Calculated properties

LaFe3Al9 (C2/m, No. 12)
functional: r2SCAN
electric field gradient Vzz at La: 8.60 ×10²¹ V/m²
EFG asymmetry (La): 0.71
magnitude of e²qQ/h at the La site: 42.8 MHz
highest zero-field quadrupole resonance frequency of the La nuclei: 8.68 MHz

LaY2Ga (P4/mmm)
functional: r2SCAN
electric field gradient Vzz at La: -1.32 ×10²¹ V/m²
EFG asymmetry (La): 0.00
magnitude of e²qQ/h at the La site: 6.57 MHz
highest zero-field quadrupole resonance frequency of the La nuclei: 1.41 MHz
electric field gradient Vzz at Y: 3.05 ×10²¹ V/m²
EFG asymmetry (Y): 0.00

AgBiSn2Te4 (P2/m, No. 10)
functional: r²SCAN+rVV10
electric field gradient Vzz at Ag: 0.31 ×10²¹ V/m²
EFG asymmetry (Ag): 0.08
electric field gradient Vzz at Bi: -3.75 ×10²¹ V/m²
EFG asymmetry (Bi): 0.09
magnitude of e²qQ/h at the Bi site: 38.2 MHz
highest zero-field quadrupole resonance frequency of the Bi nuclei: 6.37 MHz

RaPd2S4 (P2_1/m, No. 11)
functional: r2SCAN
electric field gradient Vzz at Ra: -6.60 ×10²¹ V/m²
EFG asymmetry (Ra): 0.47

Ag2Au3Ga2 (C2/m, No. 12)
functional: r2SCAN
electric field gradient Vzz at Ag: 2.93 ×10²¹ V/m²
EFG asymmetry (Ag): 0.24
electric field gradient Vzz at Ga: -5.32 ×10²¹ V/m²
EFG asymmetry (Ga): 0.46
magnitude of e²qQ/h at the Ga site: 22.0 MHz
highest zero-field quadrupole resonance frequency of the Ga nuclei: 11.4 MHz

CsLu5Se8 (C2/m, No. 12)
functional: r²SCAN+rVV10
electric field gradient Vzz at Cs: 7.79 ×10²¹ V/m²
EFG asymmetry (Cs): 0.68
magnitude of e²qQ/h at the Cs site: 0.646 MHz
highest zero-field quadrupole resonance frequency of the Cs nuclei: 0.132 MHz

AgIn2Po3At (Cm, No. 8)
functional: r²SCAN+rVV10
electric field gradient Vzz at Ag: -4.50 ×10²¹ V/m²
EFG asymmetry (Ag): 0.28
electric field gradient Vzz at At: 104 ×10²¹ V/m²
EFG asymmetry (At): 0.67

PbInSbBr6 (P-31c, No. 163)
functional: r²SCAN+rVV10
electric field gradient Vzz at Sb: 0.50 ×10²¹ V/m²
EFG asymmetry (Sb): 0.00
magnitude of e²qQ/h at the Sb site: 6.54 MHz
highest zero-field quadrupole resonance frequency of the Sb nuclei: 1.96 MHz
electric field gradient Vzz at Br: -20.4 ×10²¹ V/m²
EFG asymmetry (Br): 0.99